{"compound": "amorphous-phase InGaZnO4", "system": "O atom (bonded to 1 In, 1 Ga and 2 Zn; 2.73 Å from the defect) at interstitial H (charge -1; as H on metal; nearest metals Zn at 1.6 Å, Zn at 1.8 Å, In at 2.7 Å, In at 2.7 Å and Zn at 3.2 Å)", "method": "HSE06 on r2SCAN geometries", "remark": "such values missed their lab check; a learned potential made the glass; usually not the lowest form at this charge; includes a lasting rearrangement of the glass", "¹⁷O quadrupole coupling C_Q (eQV_zz/h) [MHz]": 3.88}